Calculated properties

1. the gas-phase oxidative addition CuCp + H2O → CuHCp(OH): PBE0-D3(BJ)//ωB97X-D3(BJ) (remark: the same calculation in ωB97M-V missed its lab check on activation energies) activation enthalpy at 298 K relative to the separated reactants on the singlet surface 74.7 kJ/mol
2. the gas-phase protolysis SiF4 + H2O2 → SiF3OOH + HF: ωB97M-V//ωB97X-D3(BJ) (remark: this method missed its lab check on activation energies) activation enthalpy at 298 K relative to the separated reactants on the singlet surface 110.2 kJ/mol
3. gas-phase conversion of Ta(OH)I4 to Ta(OH)2I3 via protonolysis by H2O with release of HI: r2SCAN-D4//ωB97X-D3(BJ) (remark: the same calculation in ωB97M-V missed its lab check on activation energies) activation enthalpy at 298 K relative to the separated reactants on the singlet surface -8.6 kJ/mol
4. gas-phase conversion of BCl2NH2 to BCl(NH2)2 via protonolysis by NH3 with release of HCl: r2SCAN-D4//ωB97X-D3(BJ) (remark: the same calculation in ωB97M-V missed its lab check on activation energies) activation enthalpy at 298 K relative to the separated reactants on the singlet surface 24.7 kJ/mol
5. gas-phase addition pathway from RuOF4 + N2H4 to Ru(NH2NH)(OH)F4: PW6B95-D3(BJ)//ωB97X-D3(BJ) (remark: not checked against measurements) H(TS) − H(separated reactants) at 298 K on the triplet (S = 1) surface -13.4 kJ/mol
6. gas-phase conversion of VCl4 to V(CH3O)Cl3 via protonolysis by CH3OH with release of HCl: r2SCAN-D4//ωB97X-D3(BJ) (remark: the same calculation in ωB97M-V missed its lab check on activation energies) enthalpic barrier at 298 K from infinitely separated reactants along the doublet reaction path 2.8 kJ/mol
7. vapor-phase protolysis AlH(CH3)2 + CH3C(O)OH -> AlH(CH3C(O)O)(CH3) + CH4: PW6B95-D3(BJ)//ωB97X-D3(BJ) (remark: the same calculation in ωB97M-V missed its lab check on activation energies) activation enthalpy at 298 K relative to the separated reactants on the singlet surface -82.4 kJ/mol
8. gas-phase oxidative addition Mo(EtCp)2 + SiH4 → MoH(EtCp)2(SiH3): PW6B95-D3(BJ)//ωB97X-D3(BJ) (remark: the same calculation in ωB97M-V missed its lab check on activation energies; spin-contaminated) activation enthalpy at 298 K relative to the separated reactants on the singlet surface 25.7 kJ/mol
9. bimolecular gas-phase exchange SiH2(CH3)2 + BH3 → SiH3CH3 + BH2CH3: PBE0-D3(BJ)//ωB97X-D3(BJ) (remark: not checked against measurements) activation enthalpy at 298 K relative to the separated reactants on the singlet surface 31.1 kJ/mol
10. bimolecular gas-phase exchange TiI4 + GeH4 → TiHI3 + GeH3I: ωB97M-V//ωB97X-D3(BJ) (remark: not checked against measurements) activation enthalpy at 298 K relative to the separated reactants on the singlet surface 125.8 kJ/mol
11. gas-phase conversion of SnCl4 to Sn(CH3CH2O)Cl3 via protonolysis by CH3CH2OH with release of HCl: r2SCAN-D4//ωB97X-D3(BJ) (remark: the same calculation in ωB97M-V missed its lab check on activation energies; the saddle lies below the separated products) activation enthalpy at 298 K relative to the separated reactants on the singlet surface 26.4 kJ/mol
12. gas-phase abstraction pathway from B(CH3)3 + NH2 to B(CH2)(CH3)2 + NH3: PW6B95-D3(BJ)//ωB97X-D3(BJ) (remark: the same calculation in ωB97M-V missed its lab check on activation energies) enthalpic barrier at 298 K from infinitely separated reactants along the doublet reaction path 15.3 kJ/mol
13. the gas-phase protolysis Mo(OH)2F4 + H2O → Mo(OH)3F3 + HF: r2SCAN-D4//ωB97X-D3(BJ) (remark: the same calculation in ωB97M-V missed its lab check on activation energies) activation enthalpy at 298 K relative to the separated reactants on the singlet surface 32.5 kJ/mol
14. gas-phase conversion of TaF5 to Ta(PH2)F4 via protonolysis by PH3 with release of HF: CCSD(T)//ωB97X-D3(BJ) (remark: the same calculation in ωB97M-V missed its lab check on activation energies; the saddle lies below the separated products; its basis overbinds saddles with such heavy atoms, so the barrier is probably too low) activation enthalpy at 298 K relative to the separated reactants on the singlet surface 118.7 kJ/mol
15. bimolecular gas-phase exchange AlH(CH3)2 + SiF4 → AlH(CH3)F + SiF3CH3: PW6B95-D3(BJ)//ωB97X-D3(BJ) (remark: not checked against measurements) activation enthalpy at 298 K relative to the separated reactants on the singlet surface 23.9 kJ/mol
16. gas-phase conversion of GeClI3 to GeI4 via protonolysis by HI with release of HCl: r2SCAN-D4//ωB97X-D3(BJ) (remark: the same calculation in ωB97M-V missed its lab check on activation energies) activation enthalpy at 298 K relative to the separated reactants on the singlet surface 120.6 kJ/mol
17. the gas-phase ligand exchange SiF2(CH3)2 + Al(CH3)3 → SiF(CH3)3 + Al(CH3)2F: CCSD(T)//ωB97X-D3(BJ) (remark: not checked against measurements) activation enthalpy at 298 K relative to the separated reactants on the singlet surface 61.5 kJ/mol
18. the gas-phase oxidative addition CoCl2 + CH3CH2I → Co(C2H5)Cl2I: PW6B95-D3(BJ)//ωB97X-D3(BJ) (remark: the same calculation in ωB97M-V missed its lab check on activation energies; backside and radical paths weren't searched) enthalpic barrier at 298 K from infinitely separated reactants along the doublet reaction path 140.0 kJ/mol
19. gas-phase protolysis TaH3Cp2 + HCl → TaH2Cp2Cl + H2: r2SCAN-D4//ωB97X-D3(BJ) (remark: the same calculation in ωB97M-V missed its lab check on activation energies) activation enthalpy at 298 K relative to the separated reactants on the singlet surface 62.9 kJ/mol
20. the gas-phase protolysis MoO2Br2 + CH3C(O)OH → MoO2(CH3C(O)O)Br + HBr: ωB97M-V//ωB97X-D3(BJ) (remark: this method missed its lab check on activation energies) activation enthalpy at 298 K relative to the separated reactants on the singlet surface 26.6 kJ/mol
21. bimolecular gas-phase insertion step GeH2 + Sn(CH3)4 → Sn(GeH2CH3)(CH3)3: r2SCAN-D4//ωB97X-D3(BJ) (remark: the same calculation in ωB97M-V missed its lab check on activation energies) activation enthalpy at 298 K relative to the separated reactants on the singlet surface -17.7 kJ/mol
22. gas-phase ligand exchange SiH2I2 + SiH2I2 → SiHI3 + SiH3I: PBE0-D3(BJ)//ωB97X-D3(BJ) (remark: not checked against measurements) activation enthalpy at 298 K relative to the separated reactants on the singlet surface 145.0 kJ/mol
23. protolysis reaction ReF6(g) + (CH3)2NNH2(g) → Re(CH3N(CH3)NH)F5(g) + HF(g): r2SCAN-D4//ωB97X-D3(BJ) (remark: the same calculation in ωB97M-V missed its lab check on activation energies; strong spin-orbit coupling is left out) enthalpic barrier at 298 K from infinitely separated reactants along the doublet reaction path -29.3 kJ/mol
24. gas-phase conversion of SiH2I2 to SiHI2NHN(CH3)2 via protonolysis by (CH3)2NNH2 with release of H2: PBE0-D3(BJ)//ωB97X-D3(BJ) (remark: the same calculation in ωB97M-V missed its lab check on activation energies) activation enthalpy at 298 K relative to the separated reactants on the singlet surface 121.2 kJ/mol